compound	space group	system	functional	electronic density of states near the Fermi level (within about 0.2 eV) [states/eV per atom]
TiNbC2 (titanium niobium carbide)	#166	(11-20) slab, 4.6 Å slab	rSCAN	0.471